First-principles data

r²SCAN run on Ag5Au2 [I4/mmm, no. 139], (100) plane strained biaxially by +1% finished: energy difference ΔE with respect to the unstrained lattice = 2.041 meV per atom, average in-plane stress (tensile positive) = 1.909 GPa